DFT results

With DFT-HSE06, we obtain for Cd$_{3}$HgTe$_{4}$ (P-43m, No. 215) a theoretical E$_{g}$^dir of 1.12 eV and a theoretical E$_{g}$ (with SOC) of 0.82 eV. In experiments on Cd0.75Hg0.25Te (alloy, F-43m), the optical gap is 1.15 eV (film, electrodeposited as x = 0.72, annealed at 300 C with Hg loss, optical absorption).

With DFT-r2SCAN, we obtain for AlBO$_{3}$ (C2/m, No. 12) a shear modulus of 149 GPa and a Young's modulus E of 366 GPa.